DFT results

rev-vdW-DF2//r²SCAN+rVV10 gives the reaction H(surface) + 1/2 Br2(g) → Br(surface) + 1/2 H2(g) on H-terminated Si(110) (one H per top Si atom) with 9.6 H per nm² replaced by Br (1.25 nm² surface cell) (remark: r2SCAN+rVV10 missed its lab check on metals; a rebuilt layer, which a real surface needn't reach) a mean reaction energy (from zero up to this coverage) of -1.07 eV.

r²SCAN-D4//ωB97X-D3(BJ) predicts that gaseous IrS2 (name: iridium disulfide) (remark: not checked against measurements) has a vertical ionization energy of 8.93 eV, an adiabatic electron affinity of 2.88 eV and an anion vertical detachment energy of 2.97 eV.

r²SCAN with HSE06 band edges predicts that Mg on the Al site (Mg_Al) in ordered In0.125Al0.875N [Cm] (ordered-alloy cell, site 2a, N coordination number 4, mean distance to these N atoms 1.91 Å, with elemental reference states as the atomic chemical potentials) (remark: not checked against measurements) has a formation energy with Fermi level in mid gap of 1.90 eV and a most stable charge with Fermi level in mid gap of -1 e.

r²SCAN gives an O atom (neighbours Ga at 1.83 Å (which has 4 O), Ga at 1.90 Å (4 O), Zn at 2.08 Å (4 O); 2.48 Å from the defect) at an O vacancy (charge +2; the missing O was bonded to 1 In, 2 Ga and 1 Zn; nearest metals Ga at 2.4 Å, Zn at 2.5 Å, In at 2.5 Å, Ga at 2.8 Å and Ga at 3.6 Å) in amorphous In-Ga-Zn-O (In:Ga:Zn = 1:2:1) (remark: not checked against measurements; a learned potential made the glass; without the cell's charged background, about 0.2 eV higher per unit of positive charge; with the core hole its sign may differ) an initial-state O 1s binding-energy shift (relative to its element's mean in the defect-free film) of 0.45 eV and an initial-state O 1s binding-energy shift (relative to the same atom without the defect) of 0.59 eV.

PBE0-D3(BJ)//ωB97X-D3(BJ) predicts that gaseous Sb(SiMe3)⁺ (doublet, rearranged, cation of: (trimethylsilyl)antimony) has an electronic energy of the quartet relative to the doublet of 0.28 eV.

GGA-PBEsol predicts that rutile TiO2 with 1 Y for Ti and 1 F for O in 16 formula units (lowest arrangement found, stress-free, space group Cm, the ideal rutile cell's axes a ≤ b) (remark: the same calculation in PBEsol on the r2SCAN+rVV10 structure missed its lab check; the rutile cell can't hold a distortion that may lower it) has an optical permittivity along a of 6.77, an optical permittivity along b of 6.77 and an optical permittivity along c of 7.91.

scalar-relativistic r²SCAN gives a free pair of neutral calcium and technetium atoms (lowest of the calculated electronic states) a highest occupied orbital energy (1.2 Å apart) of -4.79 eV, a highest occupied orbital energy (1.3 Å apart) of -4.38 eV, a highest occupied orbital energy (1.4 Å apart) of -3.63 eV, a highest occupied orbital energy (1.5 Å apart) of -3.11 eV, a highest occupied orbital energy (1.6 Å apart) of -2.76 eV and a highest occupied orbital energy (1.8 Å apart) of -3.31 eV.

rev-vdW-DF2 predicts that an ordered monolayer of the thiol C11H25NS (R-SH → RS* + ½ H2, R = 11-aminoundecyl) on adsorbate-free Ru(0001) surface (4.54 molecules/nm², 2 per cell) (remark: this kind of calculation missed its lab check) has a monolayer thickness (from the uncoated surface's top atom to the molecules', not counting H) of 14.0 Å.

unimolecular rate theory on r²SCAN-D4//PBE0-D3(BJ) gives gaseous BCl3 (N2 bath gas at 100 Pa, reactant at 10 Pa) (remark: the same calculation in ωB97M-V missed its lab check on main-group rates) a log10 of an upper bound on the total one-step unimolecular decomposition rate in s⁻¹ (100 °C) of -53.2, a log10 of an upper bound on the total one-step unimolecular decomposition rate in s⁻¹ (200 °C) of -39.2, a log10 of an upper bound on the total one-step unimolecular decomposition rate in s⁻¹ (300 °C) of -30.2 and a log10 of an upper bound on the total one-step unimolecular decomposition rate in s⁻¹ (400 °C) of -23.9.

scalar-relativistic CCSD(T) gives a free pair of neutral gallium and cesium atoms (lowest-energy state found, with respect to the isolated atoms) (remark: not checked against measurements) an interaction energy (1 Å apart) of 193.1 eV, an interaction energy (1.1 Å apart) of 127.2 eV, an interaction energy (1.2 Å apart) of 86.37 eV, an interaction energy (1.3 Å apart) of 59.77 eV, an interaction energy (1.4 Å apart) of 41.81 eV and an interaction energy (1.5 Å apart) of 29.43 eV.

r²SCAN+rVV10 on rescaled r²SCAN geometries gives a C interstitial defect (C_i) in intermetallic PtAl2 [Fm-3m] (P_CH4 = P_H2 = 1 bar, solid solution only, compounds not considered) (remark: not checked against measurements; a lower, broken-up form of the interstitial isn't counted) a log10 of the solubility in C atoms per host atom (100 °C) of -43.1, a log10 of the solubility in C atoms per host atom (400 °C) of -21.4 and a log10 of the solubility in C atoms per host atom (800 °C) of -11.1.

rev-vdW-DF2 gives an adlayer of PhEt on Mo(111) (1.2 nm² cell, PhEt: ethylbenzene) a work function (0.8 per nm²) of 3.68 eV, a mean Bader charge per adsorbate (0.8 per nm²) of -1.12 e, a work function (1.7 per nm²) of 3.40 eV, a mean Bader charge per adsorbate (1.7 per nm²) of -1.09 e, a work function (2.5 per nm²) of 3.23 eV and a mean Bader charge per adsorbate (2.5 per nm²) of -0.93 e.

r²SCAN+rVV10 gives C2H4 adsorbed on the α-cristobalite SiO2 (101) surface with 2.4 OSiMe3 nm⁻² and 2.4 OH nm⁻² (adsorbed without dissociation, 0.61/nm²) (remark: one of several forms of this termination) a shortest nonbonded distance from adsorbate H to surface O of 2.55 Å, a largest change in C-C bond length on adsorption of 0.002 Å and a largest change in C-H bond length on adsorption of 0.002 Å.

RPBE on r²SCAN geometries gives Pt substituting for Ti at the cation-centred (111) coherent twin boundary in titanium nitride TiN [Fm-3m] (remark: not checked against measurements; the reference site may not be converged; a lower structure may be missing) a segregation energy (on the site nearest the fault plane, negative if bound) of -0.848 eV.

PBEsol ΔSCF on r²SCAN+rVV10 geometries predicts that a C atom (bonded to 2 F and C, and to O of the surface) of intact adsorbed hexafluorobutadiene on hydroxylated m-HfO2(-111) with terminal and bridging OH coverages of 2.3 and 2.3 nm⁻² (adsorbate coverage of 0.76 per nm²) (remark: its lab check passed, but had no case like this; a bond of the surface opens) has a core-level C 1s binding energy (from the vacuum level of the adsorbate-free surface, calibrated to one measured line) of 295.32 eV.

ωB97X-D3(BJ) predicts that the gas-phase formation of WClF5 and Al(CH3)2F from WF6 and Al(CH3)2Cl via ligand exchange has a W-Cl distance (new bond in the first product) of 2.26 Å, a W-Cl Mayer bond order (new bond in the first product) of 1.21, a Hirshfeld charge on the W in the first product of 0.91 e, a Al-F distance (new bond in the second product) of 1.67 Å, a Al-F Mayer bond order (new bond in the second product) of 1.06 and a Hirshfeld charge on the Al in the second product of 0.65 e.

HSE06 on r²SCAN geometries gives GaN (P63mc) with Sn on 6.25% of the Ga sites (2.7×10²¹ cm⁻³) (periodic array of neutral dopants, at the undoped r2SCAN lattice, no spin-orbit coupling) (remark: this method missed its lab check) an optical effective mass of the electrons of 0.667 m_e and a unscreened plasma energy of 2.38 eV.

GGA-PBEsol predicts that the CsCl-type RuAl Σ3 (112)[1-10] symmetric tilt boundary with Si replacing Ru (areal solute density 1.15 atoms/nm²) (remark: not checked against measurements) has a segregation energy from the same sort of site in bulk RuAl (negative if bound) (most stable site) of -0.89 eV.

r²SCAN gives a Ga atom (with a share of the trapped electrons; neighbours O at 1.84, 1.95 and 1.95 Å; nearest metal Ga at 2.41 Å; 2.42 Å from the defect) at interstitial H (charge -1; as a hydroxyl; nearest metals Ga at 2.3 Å, Ga at 2.4 Å, Ga at 2.4 Å, Ga at 2.9 Å and Ga at 3.0 Å) in a-Ga-Zn-O (cation ratio Ga:Zn = 5:1) (remark: a learned potential made the glass; metals trap two of the electrons, and in HSE06 such forms are almost never as stable as charge +1) a gain of s electrons in the atom's sphere (relative to the same atom without the defect) of 0.07.

r²SCAN predicts that an In atom (bonded to 5 O; 3.90 Å from the defect) at an O vacancy holding one H (charge -1; as H on metal; the missing O was bonded to 2 In and 1 Ga; nearest metals Ga at 1.9 Å, In at 2.0 Å, In at 2.2 Å, Zn at 3.3 Å and Zn at 3.4 Å) in a-InGaZnO4 (low density, 4.75 g/cc) (remark: such values missed their lab check, which had only other elements; a learned potential made the glass; the structure isn't a minimum in HSE06; metals trap two of the electrons, and in HSE06 such forms are almost never as stable as charge +1) has a quadrupole coupling C_Q of ¹¹⁵In of -249 MHz and a field-gradient asymmetry η of 0.68.

PBE0-D3(BJ)//ωB97X-D3(BJ) gives the gas-phase dipolar dissociation e⁻ + FeBr → Fe⁺ + Br⁻ + e⁻ (remark: not checked against measurements; a ground state's spin is unsure) a thermochemical threshold energy at 0 K of 7.50 eV.

r²SCAN predicts that an O atom (bonded to 1 In and 3 Zn; 2.72 Å from the defect) at an O vacancy holding one H (charge -1; as H on metal; the missing O was bonded to 4 In; nearest metals In at 1.9 Å, In at 2.2 Å, In at 2.3 Å, In at 2.7 Å and Zn at 2.9 Å) in a-In-Zn-O (cation ratio In:Zn = 1:2) (remark: such values missed their lab check; a learned potential made the glass; it may ionize in a larger cell; metals trap two of the electrons, and in HSE06 such forms are almost never as stable as charge +1) has a quadrupole coupling C_Q of ¹⁷O of 4.14 MHz and a field-gradient asymmetry η of 0.23.

r²SCAN gives a H interstitial defect (H_i) in 4H-SiC [P63mc] (4H polytype, charge -1, C3v symmetry, local vibrational mode: the highest of 2) a share of the mode's kinetic energy (on the defect's H) of 0.94 and an angle of the motion from the c axis (for the defect's H) of 0 degrees.

PBEsol + Landauer transport predicts that B at the Σ11 (113)[1-10] symmetric tilt grain boundary in fcc Cu (interstitial, 4.72 solute atoms per nm²) (remark: the same calculation in r2SCAN missed its lab check on pure metals' clean boundaries; may not be converged) has a specific resistance added to the clean boundary's of 0.29 fΩ m², a specific resistance of 0.355 fΩ m², a mean electron reflection probability of 28.7 % and a Landauer conductance per area of 0.8097 ×10¹⁵ S/m².